Calculated properties

Crystal & Space group & Method & Result \\
\hline
B4NP3 & P3m1 & MACE-MPA-0 (machine-learned potential) & elastic constant C44 80.44 GPa; Poisson's ratio (Hill average) 0.261; Vickers hardness (empirical estimate) 14.31 GPa; longitudinal speed of sound in a polycrystal 9.868 km/s; transverse speed of sound in a polycrystal 5.614 km/s; elastic Debye temperature 852.1 K \\
Zr3TiBi2P2 & P3m1 & r2SCAN+SOC & density of states within about 0.2 eV of the Fermi level 0.313 states/eV per atom \\
Cu3AgCl4 & I-42m & DFT-r2SCAN & formation energy -0.56 eV per atom \\
ordered InP0.25Sb0.75 & P-4m2 & PET-OMat-S+D3(BJ) (machine-learned potential) & elastic constant C44 27.31 GPa; Poisson's ratio (Hill average) 0.304; Vickers hardness (empirical estimate) 3.031 GPa; longitudinal speed of sound in a polycrystal 3.615 km/s; transverse speed of sound in a polycrystal 1.917 km/s; elastic Debye temperature 199.8 K \\